Calculated properties

formula, space group, case, functional, result
cubic Mn2TaAl, Fm-3m, "(111) surface, Ta-terminated, with Mn beneath and, on the other side, Mn-terminated, with Al beneath", r²SCAN, mean surface excess energy per unit area 2.41 J m⁻²; average isotropic surface stress (positive = tensile) 1.6 N/m
tetragonal BiCu3S4, I-42m, "(110) surface, S-terminated, with 2 Cu beneath and, on the other side, BiCuS2-terminated, with S beneath", r²SCAN, mean surface excess energy per unit area 0.32 J m⁻²; average isotropic surface stress (positive = tensile) 0.5 N/m
γ-Nb4N3, -, "(101) surface, Nb-terminated, with NbN beneath and, on the other side, NbN-terminated, with NbN and NbN beneath", r²SCAN, mean surface excess energy per unit area 2.62 J m⁻²; average isotropic surface stress (positive = tensile) 1.6 N/m
hexagonal Ni3N, P6322, "(11-21) surface, N-terminated, with 3 Ni beneath and, on the other side, terminated by 3 Ni, with N beneath", r²SCAN, mean surface excess energy per unit area 1.73 J m⁻²; average isotropic surface stress (positive = tensile) 2.3 N/m
hexagonal Y3Co11B4, P6/mmm, "(10-10) surface, CoB2-terminated, with 6 Co beneath and, on the other side, Y3Co3-terminated, with CoB2 beneath", r²SCAN, mean surface excess energy per unit area 2.31 J m⁻²; average isotropic surface stress (positive = tensile) 1.9 N/m
cubic TbCu4In, F-43m, "(110) surface, terminated by 2 Cu, with TbCu2In beneath and, on the other side, TbCu2In-terminated, with 2 Cu beneath", r²SCAN, mean surface excess energy per unit area 1.60 J m⁻²; average isotropic surface stress (positive = tensile) 1.2 N/m
hexagonal Ba5Ga5Sn, P-6m2, "(10-10) surface, terminated by a half-occupied layer of Ba, with 2 Ga beneath and, on the other side, terminated by a half-occupied layer of Ba, with Ga beneath", r²SCAN, mean surface excess energy per unit area 0.67 J m⁻²; average isotropic surface stress (positive = tensile) 0.3 N/m
Pr2Tl, Pmmn, "(001) surface, ending in half a plane of Pr over Pr and, on the other side, ending in half a plane of Pr over PrTl", r²SCAN, mean surface excess energy per unit area 0.91 J m⁻²; average isotropic surface stress (positive = tensile) 0.9 N/m
cubic Ta6SnSb, Pm-3, "(110) surface, SnSb-terminated, with 2 Ta beneath and, on the other side, terminated by 2 Ta, with 2 Ta and 2 Ta beneath", r²SCAN, mean surface excess energy per unit area 2.16 J m⁻²; average isotropic surface stress (positive = tensile) 3.4 N/m
LaPtSn, P-62m, "(11-21) surface, ending in PtSn over La and, on the other side, ending in 2 Pt over 2 La", r²SCAN, mean surface excess energy per unit area 0.95 J m⁻²; average isotropic surface stress (positive = tensile) 1.6 N/m
tetragonal Y11In6Ge4, I4/mmm, "(110) surface, Y4In6Ge2-terminated, with Y4In beneath and, on the other side, Y4In-terminated, with Y5Ge2 beneath", r²SCAN, mean surface excess energy per unit area 1.21 J m⁻²; average isotropic surface stress (positive = tensile) 0.9 N/m
orthorhombic Co6GaAl5, Cmmm, "(021) surface, terminated by a half-occupied layer of Co, with Ga beneath and, on the other side, terminated by a half-occupied layer of Co, with Al, Co, Al, Co, Al, Co, Al, Co and Al beneath", r²SCAN, mean surface excess energy per unit area 2.60 J m⁻²; average isotropic surface stress (positive = tensile) 1.9 N/m
La3Ga5SnO14, P321, "(10-10) surface, ending in Ga over O and, on the other side, ending in O over GaO", r²SCAN, mean surface excess energy per unit area 1.28 J m⁻²; occupied surface-state energy relative to the VBM 0.99 eV; average isotropic surface stress (positive = tensile) -1.2 N/m
VRh2Zn, Pmmm, "(010) surface, ending in 2 Rh over Zn and, on the other side, ending in Zn over V", r²SCAN, mean surface excess energy per unit area 2.45 J m⁻²; average isotropic surface stress (positive = tensile) -0.2 N/m
tetragonal Pd5InSe, P4/mmm, "(101) surface, Pd-terminated, with Pd and Pd beneath and, on the other side, Pd-terminated, with Pd and InSe beneath", r²SCAN, mean surface excess energy per unit area 1.14 J m⁻²; average isotropic surface stress (positive = tensile) 0.1 N/m
Gd4Al4O11, Pm, "(100) surface, ending in 2 O over Gd2Al2 and, on the other side, ending in 2 O over O, Gd2Al2, O, 2 O, 2 O and O", r²SCAN, mean surface excess energy per unit area 1.61 J m⁻²; energy separation of unfilled surface states below the conduction-band bottom 0.54 eV; average isotropic surface stress (positive = tensile) 2.5 N/m
trigonal SrRhTeO6, P312, "(10-11) surface, terminated by 2 O, with Rh beneath and, on the other side, O-terminated, with O and Te beneath", r²SCAN, mean surface excess energy per unit area 0.88 J m⁻²; average isotropic surface stress (positive = tensile) 0.1 N/m
tetragonal YTiRuSi2, I-4m2, "(001) surface, terminated by a half-occupied layer of Si, with Y beneath and, on the other side, terminated by a half-occupied layer of Si, with TiRu beneath", r²SCAN, mean surface excess energy per unit area 1.82 J m⁻²; average isotropic surface stress (positive = tensile) 2.3 N/m
rhombohedral Mn3Nb(PO4)6, R3, "(0001) surface, Mn-terminated, with 3 O, 3 O, 3 P, 3 O and MnO3 beneath and, on the other side, Mn-terminated, with 3 O, 3 O, 3 P, 3 O and Nb beneath", r²SCAN, mean surface excess energy per unit area 1.30 J m⁻²; average isotropic surface stress (positive = tensile) -1.0 N/m
η-Nb3Fe3N, -, "(100) surface, terminated by a half-occupied layer of Nb, with Nb beneath", r²SCAN, mean surface excess energy per unit area 2.98 J m⁻²; average isotropic surface stress (positive = tensile) 1.2 N/m
rhombohedral MgZr2, R-3m, "(0001) surface, Zr-terminated, with Zr beneath and, on the other side, Mg-terminated, with Zr beneath", r²SCAN, mean surface excess energy per unit area 1.26 J m⁻²; average isotropic surface stress (positive = tensile) 1.1 N/m
DyCuSi, P63/mmc, "(0001) surface, ending in Dy over CuSi and, on the other side, ending in CuSi over Dy", r²SCAN, mean surface excess energy per unit area 1.87 J m⁻²; average isotropic surface stress (positive = tensile) 1.9 N/m
cubic CrGe, P213, "(111) surface, terminated by a half-occupied layer of Ge, with Cr beneath and, on the other side, terminated by a half-occupied layer of Ge, with 3 Cr beneath", r²SCAN, mean surface excess energy per unit area 1.26 J m⁻²; average isotropic surface stress (positive = tensile) 0.6 N/m
hexagonal HfPtAl, P-62c, "(11-22) surface, Pt-terminated, with HfPt beneath and, on the other side, PtAl-terminated, with Hf beneath", r²SCAN, mean surface excess energy per unit area 1.87 J m⁻²; average isotropic surface stress (positive = tensile) 2.1 N/m